Simulation summary

r2SCAN+D3(BJ) predicts that Ra2NaO6Cl (space group Fm-3m, No. 225) (remark: without LO-TO splitting) has a highest zone-center phonon frequency of 639 cm-1.